Relaxed structures from a DFT study of interstitial H near the interface of pseudomorphic Ge on Si(001)

They can include metastable forms and reference structures, such as a clean host or a free molecule. Learned potentials proposed many of the starting structures, and made any amorphous part.

A periodic cell (Ge120HSi120, charge +1), relaxed in r2SCAN:
241
Lattice="12.174 0 0 0 12.174 0 0 0 33.8162" pbc="T T T"
Ge 7.919 0.607 0.701
Ge 11.575 1.811 0.713
Ge 3.044 3.028 0.707
Ge 6.698 4.243 0.713
Ge 10.356 5.465 0.707
Ge 1.827 6.68 0.711
Ge 5.479 7.903 0.713
Ge 9.136 9.117 0.709
Ge 0.603 10.338 0.702
Ge 4.263 11.547 0.706
Ge 3.654 1.196 2.174
Ge 7.309 2.415 2.184
Ge 10.969 3.638 2.172
Ge 2.434 4.848 2.175
Ge 6.09 6.071 2.173
Ge 9.746 7.288 2.173
Ge 1.205 8.51 2.164
Ge 4.872 9.727 2.182
Ge 8.534 10.956 2.158
Ge 0.011 12.154 2.184
Ge 1.84 0.591 3.639
Ge 5.472 1.801 3.629
Ge 9.142 3.04 3.621
Ge 0.613 4.245 3.636
Ge 4.264 5.451 3.62
Ge 7.919 6.68 3.619
Ge 11.566 7.902 3.633
Ge 3.022 9.129 3.612
Ge 6.71 10.364 3.61
Ge 10.348 11.558 3.627
Ge 9.747 1.216 5.088
Ge 1.224 2.411 5.107
Ge 4.877 3.623 5.097
Ge 8.529 4.858 5.088
Ge 0.004 6.075 5.104
Ge 3.631 7.289 5.058
Ge 7.322 8.53 5.057
Ge 10.947 9.732 5.095
Ge 2.472 10.937 5.128
Ge 6.066 12.142 5.122
Ge 7.916 0.613 6.532
Ge 6.705 4.238 6.536
Ge 5.484 7.888 6.452
Ge 0.604 10.342 6.537
Ge 11.567 1.814 6.558
Ge 3.065 2.985 6.553
Ge 10.344 5.474 6.553
Ge 1.839 6.668 6.553
Ge 9.123 9.122 6.555
Ge 4.315 11.411 6.62
Ge 3.684 1.134 8.034
Ge 7.31 2.423 8.02
Ge 10.957 3.648 8.018
Ge 2.447 4.829 8.028
Ge 6.083 6.076 7.97
Ge 9.724 7.294 8.026
Ge 1.186 8.51 8.006
Ge 8.542 10.978 8.003
Ge 0.013 12.163 8.027
Ge 4.985 9.386 8.341
H 5.438 8.068 9.183
Ge 1.828 0.629 9.482
Ge 5.472 1.857 9.477
Ge 9.126 3.059 9.474
Ge 0.6 4.272 9.476
Ge 4.26 5.519 9.457
Ge 7.874 6.722 9.458
Ge 11.546 7.917 9.48
Ge 2.918 9.156 9.538
Ge 6.772 10.45 9.539
Ge 10.353 11.576 9.479
Ge 9.739 1.232 10.947
Ge 1.214 2.454 10.947
Ge 4.859 3.689 10.939
Ge 8.506 4.892 10.935
Ge 12.169 6.096 10.95
Ge 6.097 0.068 10.983
Ge 3.602 7.318 10.959
Ge 7.325 8.562 10.957
Ge 10.951 9.747 10.953
Ge 2.396 10.997 10.983
Ge 7.928 0.641 12.428
Ge 11.566 1.833 12.403
Ge 3.041 3.059 12.399
Ge 6.69 4.275 12.396
Ge 10.335 5.488 12.394
Ge 1.812 6.68 12.428
Ge 5.466 7.938 12.372
Ge 9.142 9.124 12.426
Ge 0.584 10.362 12.428
Ge 4.262 11.572 12.405
Ge 6.079 6.109 13.849
Ge 12.158 0.012 13.885
Ge 3.652 1.227 13.861
Ge 7.308 2.462 13.882
Ge 10.95 3.661 13.861
Ge 2.422 4.862 13.887
Ge 9.754 7.304 13.884
Ge 1.213 8.525 13.872
Ge 4.869 9.742 13.868
Ge 8.524 10.963 13.871
Ge 1.825 0.619 15.319
Ge 5.473 1.838 15.32
Ge 9.132 3.063 15.331
Ge 0.594 4.259 15.331
Ge 4.261 5.49 15.315
Ge 7.906 6.705 15.313
Ge 11.572 7.918 15.336
Ge 3.04 9.138 15.32
Ge 6.694 10.357 15.319
Ge 10.336 11.578 15.336
Ge 6.085 0.009 16.782
Ge 9.732 1.23 16.794
Ge 1.212 2.436 16.791
Ge 4.869 3.664 16.783
Ge 8.518 4.887 16.79
Ge 0.002 6.09 16.795
Ge 3.651 7.311 16.784
Ge 7.304 8.53 16.783
Ge 10.954 9.748 16.791
Ge 2.434 10.965 16.783
Si 7.907 0.617 18.189
Si 11.562 1.829 18.193
Si 3.042 3.052 18.185
Si 6.694 4.267 18.187
Si 10.346 5.488 18.191
Si 1.83 6.699 18.19
Si 5.478 7.919 18.184
Si 9.128 9.136 18.188
Si 0.609 10.355 18.187
Si 4.26 11.571 18.184
Si 12.173 0.003 19.545
Si 3.652 1.223 19.538
Si 7.301 2.441 19.544
Si 10.954 3.658 19.542
Si 2.436 4.873 19.544
Si 6.086 6.093 19.541
Si 9.738 7.312 19.546
Si 1.218 8.527 19.54
Si 4.869 9.744 19.539
Si 8.519 10.962 19.541
Si 1.827 0.612 20.9
Si 5.476 1.829 20.901
Si 9.13 3.045 20.902
Si 0.608 4.264 20.901
Si 4.262 5.481 20.902
Si 7.912 6.698 20.902
Si 11.567 7.917 20.902
Si 3.044 9.133 20.9
Si 6.695 10.35 20.9
Si 10.346 11.566 20.902
Si 6.086 0.001 22.259
Si 9.739 1.218 22.26
Si 1.217 2.436 22.26
Si 4.869 3.654 22.261
Si 8.521 4.871 22.26
Si 0 6.089 22.26
Si 3.652 7.306 22.26
Si 7.304 8.523 22.26
Si 10.957 9.741 22.261
Si 2.436 10.958 22.259
Si 7.913 0.607 23.618
Si 11.566 1.824 23.618
Si 3.043 3.043 23.618
Si 6.696 4.259 23.619
Si 10.348 5.477 23.618
Si 1.827 6.695 23.618
Si 5.479 7.912 23.618
Si 9.131 9.129 23.618
Si 0.61 10.348 23.618
Si 4.261 11.564 23.618
Si 3.652 1.216 24.976
Si 7.305 2.432 24.977
Si 10.957 3.65 24.976
Si 2.435 4.868 24.977
Si 6.088 6.085 24.977
Si 9.739 7.302 24.977
Si 1.218 8.52 24.977
Si 4.87 9.737 24.977
Si 8.522 10.954 24.977
Si 0.001 12.172 24.977
Si 1.827 0.604 26.335
Si 5.479 1.821 26.335
Si 9.131 3.039 26.335
Si 0.609 4.256 26.334
Si 4.263 5.474 26.335
Si 7.914 6.691 26.335
Si 11.567 7.909 26.335
Si 3.045 9.126 26.335
Si 6.697 10.343 26.336
Si 10.349 11.56 26.335
Si 9.74 1.211 27.693
Si 1.218 2.43 27.693
Si 4.872 3.647 27.694
Si 8.523 4.864 27.694
Si 0.001 6.082 27.693
Si 3.654 7.298 27.694
Si 7.305 8.515 27.695
Si 10.957 9.733 27.694
Si 2.436 10.951 27.694
Si 6.087 12.168 27.694
Si 7.914 0.601 29.052
Si 11.567 1.818 29.051
Si 3.046 3.035 29.051
Si 6.698 4.252 29.053
Si 10.35 5.471 29.051
Si 1.829 6.686 29.052
Si 5.48 7.904 29.054
Si 9.132 9.121 29.054
Si 0.61 10.339 29.051
Si 4.263 11.556 29.053
Si 3.654 1.208 30.409
Si 7.307 2.426 30.412
Si 10.96 3.644 30.408
Si 2.438 4.86 30.412
Si 6.09 6.077 30.413
Si 9.74 7.294 30.413
Si 1.219 8.512 30.409
Si 4.871 9.729 30.413
Si 8.521 10.948 30.41
Si 0.001 12.164 30.409
Si 1.829 0.595 31.767
Si 5.48 1.814 31.769
Si 9.136 3.034 31.769
Si 0.612 4.248 31.768
Si 4.264 5.467 31.773
Si 7.915 6.683 31.775
Si 11.569 7.902 31.768
Si 3.044 9.117 31.77
Si 6.698 10.337 31.772
Si 10.348 11.556 31.767
Si 9.749 1.209 33.123
Si 1.22 2.419 33.122
Si 4.873 3.638 33.127
Si 8.526 4.854 33.129
Si 0.005 6.074 33.121
Si 3.654 7.291 33.128
Si 7.307 8.509 33.128
Si 10.955 9.727 33.118
Si 2.435 10.943 33.123
Si 6.089 12.164 33.125

A periodic cell (Ge120HSi120, net moment 1 μB), relaxed in r2SCAN:
241
Lattice="12.174 0 0 0 12.174 0 0 0 33.8162" pbc="T T T"
Ge 7.917 0.611 0.704
Ge 11.572 1.817 0.714
Ge 3.044 3.032 0.709
Ge 6.697 4.25 0.715
Ge 10.355 5.471 0.708
Ge 1.827 6.687 0.713
Ge 5.478 7.908 0.714
Ge 9.134 9.123 0.711
Ge 0.604 10.344 0.705
Ge 4.261 11.555 0.71
Ge 3.653 1.204 2.176
Ge 7.305 2.423 2.182
Ge 10.966 3.646 2.173
Ge 2.433 4.854 2.173
Ge 6.088 6.078 2.174
Ge 9.746 7.294 2.172
Ge 1.207 8.518 2.166
Ge 4.871 9.733 2.179
Ge 8.529 10.961 2.162
Ge 0.008 12.163 2.182
Ge 1.837 0.594 3.642
Ge 5.475 1.806 3.635
Ge 9.139 3.043 3.624
Ge 0.613 4.252 3.638
Ge 4.261 5.457 3.624
Ge 7.92 6.684 3.622
Ge 11.565 7.909 3.635
Ge 3.026 9.134 3.617
Ge 6.705 10.364 3.615
Ge 10.346 11.563 3.628
Ge 9.744 1.22 5.087
Ge 1.223 2.42 5.1
Ge 4.875 3.631 5.093
Ge 8.524 4.861 5.088
Ge 0.004 6.083 5.099
Ge 3.631 7.295 5.056
Ge 7.32 8.531 5.055
Ge 10.946 9.738 5.092
Ge 2.468 10.946 5.119
Ge 6.065 12.148 5.115
Ge 7.913 0.612 6.535
Ge 6.703 4.241 6.543
Ge 5.485 7.885 6.459
Ge 0.605 10.349 6.537
Ge 11.566 1.82 6.556
Ge 3.061 2.996 6.554
Ge 10.345 5.477 6.551
Ge 1.837 6.678 6.555
Ge 9.123 9.125 6.555
Ge 4.31 11.422 6.619
Ge 3.68 1.147 8.017
Ge 7.309 2.425 8.012
Ge 10.956 3.652 8.013
Ge 2.444 4.839 8.017
Ge 6.082 6.082 7.973
Ge 9.726 7.297 8.018
Ge 1.186 8.518 8.001
Ge 8.541 10.978 7.999
Ge 0.011 12.17 8.018
Ge 4.973 9.422 8.297
H 5.42 8.101 9.165
Ge 1.829 0.632 9.475
Ge 5.471 1.855 9.473
Ge 9.125 3.058 9.471
Ge 0.601 4.275 9.473
Ge 4.256 5.516 9.458
Ge 7.881 6.721 9.46
Ge 11.547 7.919 9.476
Ge 2.927 9.158 9.531
Ge 6.768 10.442 9.532
Ge 10.354 11.577 9.476
Ge 9.738 1.232 10.936
Ge 1.214 2.455 10.935
Ge 4.858 3.687 10.928
Ge 8.507 4.892 10.925
Ge 12.168 6.098 10.94
Ge 3.605 7.321 10.945
Ge 7.324 8.56 10.945
Ge 10.951 9.748 10.943
Ge 6.093 0.066 10.969
Ge 2.398 11.001 10.969
Ge 7.925 0.638 12.418
Ge 11.566 1.834 12.395
Ge 3.041 3.059 12.392
Ge 6.689 4.275 12.389
Ge 10.336 5.488 12.389
Ge 1.814 6.685 12.419
Ge 5.467 7.937 12.367
Ge 9.141 9.127 12.419
Ge 0.587 10.363 12.419
Ge 4.261 11.574 12.398
Ge 6.078 6.111 13.838
Ge 12.159 0.014 13.872
Ge 3.65 1.229 13.851
Ge 7.305 2.462 13.868
Ge 10.95 3.662 13.851
Ge 2.423 4.865 13.873
Ge 9.75 7.306 13.871
Ge 1.211 8.527 13.861
Ge 4.868 9.744 13.855
Ge 8.523 10.966 13.86
Ge 1.824 0.62 15.312
Ge 5.473 1.839 15.311
Ge 9.131 3.063 15.32
Ge 0.596 4.261 15.321
Ge 4.261 5.49 15.306
Ge 7.905 6.706 15.306
Ge 11.569 7.919 15.327
Ge 3.04 9.139 15.311
Ge 6.692 10.358 15.31
Ge 10.336 11.58 15.326
Ge 6.083 0.01 16.773
Ge 9.731 1.232 16.784
Ge 1.211 2.438 16.782
Ge 4.867 3.665 16.774
Ge 8.517 4.887 16.779
Ge 0.001 6.092 16.784
Ge 3.65 7.313 16.774
Ge 7.302 8.531 16.773
Ge 10.953 9.749 16.781
Ge 2.432 10.965 16.773
Si 7.906 0.618 18.181
Si 11.561 1.831 18.184
Si 3.041 3.053 18.177
Si 6.693 4.269 18.179
Si 10.345 5.489 18.182
Si 1.828 6.701 18.181
Si 5.477 7.92 18.176
Si 9.127 9.137 18.18
Si 0.607 10.356 18.179
Si 4.258 11.573 18.177
Si 12.171 0.005 19.537
Si 3.65 1.225 19.532
Si 7.3 2.442 19.536
Si 10.953 3.66 19.535
Si 2.434 4.875 19.536
Si 6.085 6.095 19.533
Si 9.737 7.313 19.537
Si 1.217 8.528 19.533
Si 4.868 9.746 19.532
Si 8.518 10.964 19.534
Si 1.825 0.614 20.894
Si 5.475 1.831 20.895
Si 9.128 3.048 20.895
Si 0.607 4.266 20.895
Si 4.261 5.483 20.895
Si 7.911 6.7 20.895
Si 11.565 7.919 20.895
Si 3.043 9.136 20.893
Si 6.693 10.353 20.894
Si 10.345 11.569 20.895
Si 6.085 0.004 22.254
Si 9.737 1.221 22.254
Si 1.216 2.439 22.254
Si 4.868 3.657 22.255
Si 8.52 4.874 22.254
Si -0.001 6.092 22.254
Si 3.651 7.309 22.254
Si 7.303 8.526 22.254
Si 10.955 9.743 22.255
Si 2.434 10.961 22.253
Si 7.912 0.61 23.613
Si 11.564 1.828 23.613
Si 3.042 3.046 23.613
Si 6.695 4.263 23.614
Si 10.347 5.481 23.613
Si 1.826 6.698 23.613
Si 5.477 7.915 23.613
Si 9.129 9.132 23.613
Si 0.608 10.351 23.613
Si 4.26 11.567 23.613
Si -0.001 0.002 24.973
Si 3.651 1.219 24.972
Si 7.304 2.436 24.973
Si 10.956 3.654 24.972
Si 2.434 4.872 24.973
Si 6.086 6.088 24.973
Si 9.738 7.305 24.973
Si 1.217 8.524 24.972
Si 4.869 9.741 24.973
Si 8.521 10.958 24.973
Si 1.826 0.609 26.332
Si 5.478 1.825 26.331
Si 9.13 3.043 26.331
Si 0.608 4.261 26.331
Si 4.261 5.478 26.332
Si 7.913 6.695 26.332
Si 11.565 7.913 26.331
Si 3.044 9.13 26.332
Si 6.696 10.347 26.332
Si 10.348 11.564 26.331
Si 6.086 -0.001 27.691
Si 9.739 1.216 27.691
Si 1.217 2.434 27.691
Si 4.87 3.651 27.691
Si 8.522 4.868 27.691
Si 0 6.086 27.691
Si 3.653 7.303 27.692
Si 7.304 8.52 27.692
Si 10.956 9.738 27.691
Si 2.435 10.955 27.691
Si 7.913 0.606 29.05
Si 11.566 1.823 29.049
Si 3.045 3.041 29.049
Si 10.349 5.476 29.049
Si 0.609 10.344 29.049
Si 6.697 4.258 29.051
Si 1.827 6.692 29.05
Si 5.479 7.91 29.052
Si 9.131 9.127 29.051
Si 4.262 11.561 29.051
Si 3.653 1.214 30.409
Si 7.306 2.431 30.411
Si 10.958 3.65 30.408
Si 2.437 4.865 30.41
Si 6.088 6.083 30.412
Si 9.74 7.3 30.411
Si 1.219 8.518 30.408
Si 4.87 9.735 30.412
Si 8.521 10.954 30.409
Si 0 12.17 30.408
Si 1.827 0.602 31.767
Si 5.479 1.821 31.769
Si 9.134 3.04 31.769
Si 0.611 4.254 31.768
Si 4.262 5.473 31.772
Si 7.914 6.69 31.773
Si 11.568 7.908 31.768
Si 3.044 9.124 31.77
Si 6.697 10.342 31.772
Si 10.347 11.562 31.768
Si 9.745 1.215 33.123
Si 1.219 2.425 33.123
Si 4.872 3.645 33.127
Si 8.524 4.862 33.128
Si 0.004 6.08 33.122
Si 3.653 7.298 33.127
Si 7.306 8.515 33.128
Si 10.954 9.734 33.12
Si 2.435 10.95 33.123
Si 6.088 12.169 33.125

A periodic cell (Ge120HSi120, net moment 1 μB), relaxed in r2SCAN:
241
Lattice="12.174 0 0 0 12.174 0 0 0 33.8162" pbc="T T T"
Ge 7.918 0.611 0.711
Ge 11.565 1.831 0.707
Ge 3.047 3.041 0.706
Ge 6.702 4.266 0.707
Ge 10.357 5.479 0.707
Ge 1.832 6.696 0.709
Ge 5.484 7.914 0.713
Ge 9.136 9.133 0.711
Ge 0.612 10.348 0.709
Ge 4.266 11.566 0.713
Ge -0.001 0.004 2.164
Ge 3.659 1.22 2.173
Ge 7.313 2.443 2.168
Ge 10.965 3.659 2.174
Ge 2.439 4.865 2.166
Ge 6.095 6.087 2.175
Ge 9.751 7.305 2.168
Ge 1.227 8.523 2.171
Ge 4.875 9.74 2.175
Ge 8.531 10.96 2.174
Ge 1.821 0.616 3.618
Ge 5.488 1.834 3.625
Ge 9.137 3.053 3.628
Ge 0.618 4.268 3.634
Ge 4.264 5.468 3.624
Ge 7.929 6.696 3.626
Ge 11.578 7.914 3.631
Ge 3.05 9.132 3.634
Ge 6.705 10.35 3.63
Ge 10.359 11.566 3.633
Ge 6.098 0.009 5.079
Ge 9.743 1.225 5.081
Ge 1.219 2.435 5.087
Ge 4.874 3.651 5.093
Ge 8.53 4.875 5.095
Ge 0.015 6.095 5.097
Ge 3.646 7.287 5.076
Ge 7.327 8.522 5.081
Ge 10.978 9.738 5.091
Ge 2.417 10.965 5.075
Ge 7.922 0.614 6.544
Ge 11.564 1.829 6.546
Ge 5.487 7.896 6.514
Ge 4.251 11.583 6.513
Ge 3.043 3.037 6.551
Ge 6.699 4.269 6.556
Ge 10.363 5.483 6.556
Ge 1.831 6.736 6.577
Ge 9.153 9.136 6.55
Ge 0.635 10.32 6.576
Ge 4.9 9.75 7.919
Ge 3.655 1.212 8.014
Ge 7.306 2.435 8.007
Ge 10.962 3.652 8.015
Ge 2.433 4.872 7.993
Ge 6.104 6.101 8.014
Ge 9.792 7.322 8.012
Ge 8.544 10.966 7.998
Ge 0 12.173 7.993
Ge 1.381 8.578 8.087
Ge 6.705 10.347 9.432
Ge 1.803 0.63 9.461
Ge 5.485 1.816 9.473
Ge 9.129 3.044 9.473
Ge 0.612 4.275 9.477
Ge 4.263 5.451 9.46
Ge 7.946 6.707 9.474
Ge 11.642 7.946 9.471
Ge 10.359 11.572 9.47
Ge 3.385 9.245 9.775
H 4.703 9.686 10.643
Ge 9.724 1.212 10.931
Ge 1.203 2.446 10.936
Ge 4.863 3.635 10.934
Ge 8.508 4.865 10.933
Ge 12.15 6.094 10.933
Ge 7.272 8.52 10.916
Ge 10.932 9.733 10.929
Ge 6.063 12.147 10.918
Ge 3.627 7.19 10.993
Ge 2.343 11.032 10.994
Ge 7.89 0.597 12.386
Ge 11.548 1.827 12.396
Ge 3.033 3.037 12.402
Ge 6.683 4.257 12.399
Ge 10.329 5.476 12.395
Ge 1.783 6.659 12.428
Ge 5.466 7.868 12.404
Ge 9.101 9.121 12.385
Ge 0.546 10.355 12.428
Ge 4.225 11.59 12.405
Ge 4.85 9.731 13.826
Ge 8.51 10.952 13.848
Ge 12.146 0.014 13.878
Ge 3.655 1.23 13.881
Ge 7.295 2.426 13.851
Ge 10.949 3.654 13.857
Ge 2.423 4.849 13.878
Ge 6.1 6.076 13.881
Ge 9.727 7.305 13.854
Ge 1.211 8.523 13.858
Ge 1.817 0.612 15.319
Ge 5.477 1.838 15.33
Ge 9.12 3.04 15.31
Ge 0.596 4.248 15.329
Ge 4.258 5.472 15.32
Ge 7.92 6.686 15.331
Ge 11.557 7.912 15.31
Ge 3.042 9.131 15.312
Ge 6.675 10.341 15.296
Ge 10.323 11.567 15.325
Ge 9.721 1.219 16.784
Ge 1.203 2.426 16.791
Ge 4.864 3.657 16.792
Ge 8.522 4.861 16.787
Ge 12.165 6.086 16.777
Ge 3.645 7.302 16.775
Ge 7.294 8.524 16.771
Ge 10.946 9.735 16.776
Ge 2.426 10.955 16.774
Ge 6.078 12.167 16.771
Si 7.898 0.605 18.183
Si 11.551 1.82 18.188
Si 3.035 3.04 18.186
Si 6.692 4.263 18.189
Si 10.345 5.473 18.186
Si 1.819 6.694 18.178
Si 5.471 7.912 18.178
Si 9.12 9.129 18.178
Si 0.601 10.345 18.178
Si 4.253 11.563 18.177
Si 3.646 1.214 19.537
Si 7.295 2.432 19.538
Si 10.952 3.649 19.541
Si 2.428 4.869 19.536
Si 6.083 6.09 19.538
Si 9.731 7.303 19.534
Si 1.211 8.52 19.533
Si 4.863 9.738 19.533
Si 8.515 10.954 19.536
Si 12.166 12.168 19.537
Si 1.819 0.605 20.895
Si 5.471 1.824 20.898
Si 9.123 3.04 20.897
Si 0.605 4.258 20.898
Si 4.255 5.478 20.895
Si 7.908 6.696 20.898
Si 11.559 7.912 20.893
Si 3.038 9.129 20.894
Si 6.689 10.346 20.895
Si 10.341 11.561 20.897
Si 9.735 1.215 22.256
Si 1.214 2.432 22.256
Si 4.864 3.652 22.255
Si 8.516 4.868 22.255
Si 12.169 6.086 22.255
Si 3.648 7.304 22.254
Si 7.3 8.522 22.256
Si 10.952 9.736 22.256
Si 2.43 10.954 22.255
Si 6.083 12.172 22.255
Si 7.909 0.607 23.614
Si 11.562 1.825 23.614
Si 3.04 3.042 23.615
Si 6.691 4.26 23.614
Si 10.344 5.477 23.614
Si 1.822 6.695 23.613
Si 5.474 7.912 23.614
Si 9.127 9.129 23.615
Si 0.605 10.346 23.614
Si 4.257 11.564 23.614
Si 12.172 -0.001 24.973
Si 3.651 1.216 24.973
Si 7.302 2.434 24.973
Si 10.955 3.651 24.973
Si 2.432 4.869 24.973
Si 6.084 6.087 24.973
Si 9.736 7.303 24.973
Si 1.215 8.521 24.974
Si 4.867 9.738 24.973
Si 8.52 10.956 24.974
Si 1.825 0.608 26.332
Si 5.477 1.825 26.332
Si 9.129 3.043 26.331
Si 0.607 4.261 26.332
Si 4.259 5.478 26.332
Si 7.911 6.695 26.332
Si 11.563 7.912 26.332
Si 3.042 9.13 26.332
Si 6.694 10.347 26.332
Si 10.347 11.565 26.332
Si 6.087 0 27.692
Si 9.739 1.217 27.691
Si 1.218 2.435 27.691
Si 4.87 3.652 27.691
Si 8.521 4.869 27.691
Si 0 6.087 27.691
Si 3.652 7.304 27.692
Si 7.304 8.522 27.691
Si 10.957 9.739 27.691
Si 2.435 10.957 27.692
Si 11.566 1.826 29.05
Si 3.045 3.043 29.05
Si 6.696 4.261 29.05
Si 10.348 5.478 29.049
Si 1.827 6.696 29.05
Si 9.131 9.131 29.05
Si 0.609 10.348 29.05
Si 7.914 0.609 29.05
Si 5.479 7.913 29.051
Si 4.262 11.565 29.051
Si 0.002 0 30.409
Si 3.654 1.218 30.41
Si 7.306 2.435 30.409
Si 10.959 3.653 30.409
Si 2.438 4.87 30.408
Si 6.09 6.088 30.409
Si 9.741 7.305 30.408
Si 1.22 8.523 30.409
Si 4.872 9.74 30.41
Si 8.524 10.957 30.41
Si 1.828 0.608 31.769
Si 5.481 1.827 31.77
Si 9.132 3.045 31.767
Si 0.613 4.261 31.767
Si 4.264 5.479 31.768
Si 7.917 6.698 31.769
Si 11.568 7.914 31.767
Si 3.047 9.131 31.77
Si 6.699 10.349 31.771
Si 10.35 11.566 31.769
Si 6.091 0.002 33.126
Si 9.741 1.22 33.122
Si 1.22 2.434 33.122
Si 4.874 3.654 33.123
Si 8.528 4.873 33.122
Si 0.007 6.088 33.12
Si 3.658 7.305 33.124
Si 7.309 8.523 33.126
Si 10.961 9.74 33.122
Si 2.439 10.957 33.125
